Computed values

1. NbWMo₄(010) slab in Cmm2, slab thickness = 11.2 Å: PET-OMat-S (machine-learned potential) surface formation energy 2.76 J/m^2
2. YCuIn in P-62m, (10-10) surface, 12.9 Å film: LDA (remark: doubtful: it includes the strain energy of another functional's geometry) surface formation energy 1.58 J/m^2
3. Mg3PtPd in Cmcm, (001) surface, 9.1 Å film: HSE (remark: doubtful: it includes the strain energy of another functional's geometry) surface formation energy 1.09 J/m^2
4. ScAuGa(112̄0) slab in P6₃/mmc, slab thickness = 8.8 Å: r²SCAN+SOC (remark: doubtful: it includes the strain energy of another functional's geometry) surface formation energy 1.59 J/m^2
5. MgSbSe₂Br(110) slab in C2/m, slab thickness = 11.3 Å: SevenNet-0 (machine-learned potential) surface formation energy 0.14 J/m^2
6. Ta₅Nb₂Ni₆(101̄1) slab in R3̄m, slab thickness = 4.2 Å: GGA-PBEsol surface formation energy 2.94 J/m^2
7. Mn₂Rh₃Ge(112̄0) slab in P3̄m1, slab thickness = 8.5 Å: r²SCAN surface formation energy 1.90 J/m^2
8. Pd₂NiAu₃Sn₆(110) slab in C2/m, slab thickness = 12.1 Å: GGA-PBEsol surface formation energy 1.01 J/m^2